Simulation summary

Within LAK on r2SCAN geometries, an In atom (neighbours O at 2.13, 2.16, 2.19, 2.21 and 2.28 Å; H at 1.97 Å; nearest metal In at 3.23 Å; 1.97 Å from the defect) at an O vacancy holding one H (charge +1; as H on metal; the missing O was bonded to 4 In; nearest metals In at 2.2 Å, In at 2.3 Å, In at 2.3 Å, In at 2.4 Å and In at 3.6 Å) in amorphous indium gallium oxide with an atomic In:Ga ratio of 3:1 (remark: such values missed their lab check, which had only other elements; a learned potential made the glass; the sign means little, as η is near 1) is found to have a ¹¹⁵In nuclear quadrupole coupling constant (C_Q) of -103 MHz and a η (EFG) of 0.93.

An In atom (bonded to 6 O; 3.49 Å from the defect) at an O vacancy with one H 2.0 Å away (charge -1; as H on metal; the missing O was bonded to 3 In and 1 Zn; the metals nearest to the vacant site are Zn at 1.5 Å, In at 2.0 Å, In at 2.3 Å, In at 2.8 Å and In at 3.0 Å) in amorphous indium zinc oxide with an atomic In:Zn ratio of 1:1 was studied in HSE06 on r2SCAN geometries (remark: such values missed their lab check, which had only other elements; a learned potential made the glass; it may ionize in a larger cell; metals trap two of the electrons, and in HSE06 such forms are almost never as stable as charge +1), where its ¹¹⁵In nuclear quadrupole coupling constant (C_Q) equals 145 MHz.

Within r2SCAN meta-GGA, an In atom (bonded to 5 O at 2.02 to 2.36 Å) in amorphous In-Ga-Zn oxide (In:Ga:Zn = 10:1:1) (defect-free, quenched sample 7) (remark: such values missed their lab check, which had only other elements; a learned potential made the glass) is found to have a ¹¹⁵In nuclear quadrupole coupling constant (C_Q) of 310 MHz and a η (EFG) of 0.81.

Within r2SCAN meta-GGA, an In atom (bonded to 5 O; to 6 O without the defect; 2.76 Å from the defect) at an O vacancy (charge +2; the missing O was bonded to 4 In; nearest metals In at 2.2 Å, In at 2.4 Å, In at 2.5 Å, In at 2.8 Å and Zn at 3.3 Å) in In-Ga-Zn oxide (amorphous, 3:1:1 metal atomic ratio) (remark: such values missed their lab check, which had only other elements; a learned potential made the glass; includes a lasting rearrangement of the glass) is found to have a ¹¹⁵In nuclear quadrupole coupling constant (C_Q) of 307 MHz and a η (EFG) of 0.48.

An In atom (bonded to 6 O at 2.09 to 2.53 Å) in amorphous indium gallium oxide with an atomic In:Ga ratio of 2:1 (defect-free, quenched sample 6) was studied in HSE06 on r2SCAN geometries (remark: such values missed their lab check, which had only other elements; a learned potential made the glass), where its ¹¹⁵In nuclear quadrupole coupling constant (C_Q) equals -220 MHz.

Within LAK on r2SCAN geometries, an In atom (neighbours O at 2.13, 2.16, 2.16, 2.24, 2.27 and 2.28 Å; nearest metal Ga at 2.94 Å; 1.95 Å from the defect) at an O vacancy (charge +2; the missing O was bonded to 2 In, 1 Ga and 1 Zn; nearest metals In at 1.9 Å, Ga at 2.0 Å, In at 2.6 Å, In at 2.9 Å and Zn at 3.2 Å) in In-Ga-Zn oxide (amorphous, 3:1:2 metal atomic ratio) (remark: such values missed their lab check, which had only other elements; a learned potential made the glass; includes a lasting rearrangement of the glass) is found to have a ¹¹⁵In nuclear quadrupole coupling constant (C_Q) of 235 MHz and a η (EFG) of 0.58.

Within r2SCAN meta-GGA, an In atom (bonded to 7 O; 3.68 Å from the defect) at interstitial H (charge -1; as a hydroxyl; nearest metals In at 2.6 Å, In at 2.7 Å, In at 2.7 Å, In at 2.7 Å and In at 2.9 Å) in In2O3 (amorphous) (remark: such values missed their lab check, which had only other elements; a learned potential made the glass; it may ionize in a larger cell; metals trap two of the electrons, and in HSE06 such forms are almost never as stable as charge +1) is found to have a ¹¹⁵In nuclear quadrupole coupling constant (C_Q) of 149 MHz and a η (EFG) of 0.53.

An In atom (bonded to 6 O; 3.14 Å from the defect) at an O vacancy holding one H (charge +1; as H on metal; the missing O was bonded to 2 In and 2 Zn; nearest metals Zn at 1.8 Å, In at 2.0 Å, In at 2.5 Å, Zn at 2.7 Å and In at 3.5 Å) in In-Ga-Zn oxide (amorphous, 2:1:3 metal atomic ratio) was studied in r2SCAN meta-GGA (remark: such values missed their lab check, which had only other elements; a learned potential made the glass; the sign means little, as η is near 1), where its ¹¹⁵In nuclear quadrupole coupling constant (C_Q) equals -118 MHz and its η (EFG) equals 0.97.

Within r2SCAN meta-GGA, an In atom (bonded to 6 O; 2.68 Å from the defect) at interstitial H (charge -1; as a hydroxyl; nearest metals Ga at 2.3 Å, Zn at 2.6 Å, In at 2.7 Å, Ga at 2.7 Å and Ga at 3.0 Å) in In-Ga-Zn oxide (amorphous, 3:2:1 metal atomic ratio) (remark: such values missed their lab check, which had only other elements; a learned potential made the glass; it may ionize in a larger cell; metals trap two of the electrons, and in HSE06 such forms are almost never as stable as charge +1) is found to have a ¹¹⁵In nuclear quadrupole coupling constant (C_Q) of 154 MHz and a η (EFG) of 0.85.

Within r2SCAN meta-GGA, an In atom (bonded to 5 O; to 4 O without the defect; 2.49 Å from the defect) at an O vacancy (charge +2; the missing O was bonded to 2 In and 1 Ga; nearest metals Ga at 2.0 Å, In at 2.2 Å, In at 2.5 Å, Ga at 3.3 Å and Zn at 3.6 Å) in In-Ga-Zn oxide (amorphous, 2:1:2 metal atomic ratio) (remark: such values missed their lab check, which had only other elements; a learned potential made the glass; includes a lasting rearrangement of the glass; the sign means little, as η is near 1) is found to have a ¹¹⁵In nuclear quadrupole coupling constant (C_Q) of 281 MHz and a η (EFG) of 0.98.

An In atom (bonded to 4 O; to 5 O without the defect; 3.12 Å from the defect) at interstitial H (charge -1; as a hydroxyl; nearest metals Zn at 2.3 Å, In at 2.4 Å, Zn at 2.5 Å, Zn at 2.6 Å and In at 3.1 Å) in amorphous In-Zn oxide (In:Zn = 1:2) was studied in r2SCAN meta-GGA (remark: such values missed their lab check, which had only other elements; a learned potential made the glass; it may ionize in a larger cell; metals trap two of the electrons, and in HSE06 such forms are almost never as stable as charge +1; includes a lasting rearrangement of the glass), where its ¹¹⁵In nuclear quadrupole coupling constant (C_Q) equals 193 MHz and its η (EFG) equals 0.87.

Within HSE06 on r2SCAN geometries, an In atom (bonded to 5 O; 3.98 Å from the defect) at an O vacancy holding one H (charge +1; as H on metal; the missing O was bonded to 3 In and 1 Zn; nearest metals Zn at 2.0 Å, In at 2.1 Å, In at 2.2 Å, In at 2.8 Å and In at 3.5 Å) in amorphous indium zinc oxide with an atomic In:Zn ratio of 2:1 (remark: such values missed their lab check, which had only other elements; a learned potential made the glass; the sign means little, as η is near 1) is found to have a ¹¹⁵In nuclear quadrupole coupling constant (C_Q) of 113 MHz.

Within LAK on r2SCAN geometries, an In atom (bonded to 6 O; 2.92 Å from the defect) at an O vacancy with one H 2.6 Å away (charge -1; as H on metal; the missing O was bonded to 3 In and 1 Zn; the metals nearest to the vacant site are Ga at 1.7 Å, In at 1.7 Å, In at 2.5 Å, In at 2.9 Å and Zn at 3.2 Å) in amorphous In-Ga-Zn oxide (In:Ga:Zn = 4:1:1) (remark: such values missed their lab check, which had only other elements; a learned potential made the glass; metals trap two of the electrons, and in HSE06 such forms are almost never as stable as charge +1) is found to have a ¹¹⁵In nuclear quadrupole coupling constant (C_Q) of 86 MHz.

Within r2SCAN meta-GGA, an In atom (with a share of the trapped electrons; neighbours O at 2.12, 2.13, 2.13 and 2.51 Å; nearest metal Ga at 2.53 Å; 3.01 Å from the defect) at interstitial H (charge -1; as a hydroxyl; nearest metals Ga at 2.2 Å, Ga at 2.4 Å, In at 2.7 Å, In at 3.0 Å and Ga at 3.2 Å) in amorphous indium gallium oxide with an atomic In:Ga ratio of 1:5 (remark: such values missed their lab check, which had only other elements; a learned potential made the glass; metals trap two of the electrons, and in HSE06 such forms are almost never as stable as charge +1; includes a lasting rearrangement of the glass) is found to have a ¹¹⁵In nuclear quadrupole coupling constant (C_Q) of -285 MHz and a η (EFG) of 0.26.

An In atom (bonded to 5 O; to 6 O without the defect; 3.05 Å from the defect) at an O vacancy with one H 3.2 Å away (charge -1; as H on metal; the missing O was bonded to 3 In and 1 Ga; the metals nearest to the vacant site are Ga at 1.7 Å, In at 1.8 Å, In at 2.5 Å, Ga at 3.6 Å and Ga at 3.7 Å) in amorphous indium gallium oxide with an atomic In:Ga ratio of 1:1 was studied in LAK on r2SCAN geometries (remark: such values missed their lab check, which had only other elements; a learned potential made the glass; metals trap two of the electrons, and in HSE06 such forms are almost never as stable as charge +1), where its ¹¹⁵In nuclear quadrupole coupling constant (C_Q) equals -176 MHz.

Within r2SCAN meta-GGA, an In atom (neighbours O at 2.07, 2.11, 2.11, 2.21 and 2.47 Å; nearest metal In at 3.05 Å; 2.14 Å from the defect) at an O vacancy (charge +2; the missing O was bonded to 3 In; nearest metals In at 2.1 Å, In at 2.1 Å, In at 2.7 Å, Zn at 3.0 Å and In at 3.8 Å) in amorphous indium zinc oxide with an atomic In:Zn ratio of 5:1 (remark: such values missed their lab check, which had only other elements; a learned potential made the glass) is found to have a ¹¹⁵In nuclear quadrupole coupling constant (C_Q) of -334 MHz and a η (EFG) of 0.78.

Within r2SCAN meta-GGA, an In atom (bonded to 5 O; to 6 O without the defect; 3.38 Å from the defect) at interstitial H (charge -1; as a hydroxyl; nearest metals Ga at 2.5 Å, In at 2.7 Å, Ga at 3.1 Å, In at 3.2 Å and Ga at 3.2 Å) in amorphous indium gallium oxide with an atomic In:Ga ratio of 1:2 (remark: such values missed their lab check, which had only other elements; a learned potential made the glass; the structure isn't a minimum in HSE06; metals trap two of the electrons, and in HSE06 such forms are almost never as stable as charge +1; includes a lasting rearrangement of the glass) is found to have a ¹¹⁵In nuclear quadrupole coupling constant (C_Q) of 375 MHz and a η (EFG) of 0.75.

An In atom (with a share of the trapped electrons; neighbours O at 2.19, 2.22, 2.29 and 2.38 Å; nearest metal Zn at 2.82 Å; 2.88 Å from the defect) at interstitial H (charge -1; as a hydroxyl; nearest metals Zn at 2.4 Å, Zn at 2.7 Å, Zn at 2.7 Å, In at 2.8 Å and In at 2.9 Å) in amorphous indium zinc oxide with an atomic In:Zn ratio of 1:3 was studied in LAK on r2SCAN geometries (remark: such values missed their lab check, which had only other elements; a learned potential made the glass; it may ionize in a larger cell; metals trap two of the electrons, and in HSE06 such forms are almost never as stable as charge +1; includes a lasting rearrangement of the glass; the sign means little, as η is near 1), where its ¹¹⁵In nuclear quadrupole coupling constant (C_Q) equals 131 MHz and its η (EFG) equals 0.92.

Within LAK on r2SCAN geometries, an In atom (bonded to 6 O; 3.69 Å from the defect) at an O vacancy with one H 2.6 Å away (charge -1; as H on metal; the missing O was bonded to 1 In, 1 Ga and 1 Zn; the metals nearest to the vacant site are In at 1.5 Å, Ga at 1.6 Å, Ga at 2.6 Å, Ga at 3.5 Å and Ga at 3.6 Å) in InGaZnO4 (amorphous) (remark: such values missed their lab check, which had only other elements; a learned potential made the glass; the structure isn't a minimum in HSE06; metals trap two of the electrons, and in HSE06 such forms are almost never as stable as charge +1) is found to have a ¹¹⁵In nuclear quadrupole coupling constant (C_Q) of -107 MHz.

Within r2SCAN meta-GGA, an In atom (bonded to 6 O; 3.71 Å from the defect) at an O vacancy with one H 2.4 Å away (charge -1; as H on metal; the missing O was bonded to 2 In, 1 Ga and 1 Zn; the metals nearest to the vacant site are In at 1.5 Å, In at 1.8 Å, Zn at 2.6 Å, Ga at 2.9 Å and Zn at 3.7 Å) in In-Ga-Zn oxide (amorphous, 5:1:3 metal atomic ratio) (remark: such values missed their lab check, which had only other elements; a learned potential made the glass; it may ionize in a larger cell; metals trap two of the electrons, and in HSE06 such forms are almost never as stable as charge +1) is found to have a ¹¹⁵In nuclear quadrupole coupling constant (C_Q) of 130 MHz and a η (EFG) of 0.21.

An In atom (bonded to 5 O; 2.69 Å from the defect) at interstitial H (charge -1; as a hydroxyl; nearest metals Zn at 2.6 Å, In at 2.7 Å, In at 3.0 Å, In at 3.1 Å and In at 3.1 Å) in In-Ga-Zn oxide (amorphous, 2:1:1 metal atomic ratio) was studied in HSE06 on r2SCAN geometries (remark: such values missed their lab check, which had only other elements; a learned potential made the glass; metals trap two of the electrons, and in HSE06 such forms are almost never as stable as charge +1; includes a lasting rearrangement of the glass; the sign means little, as η is near 1), where its ¹¹⁵In nuclear quadrupole coupling constant (C_Q) equals -219 MHz.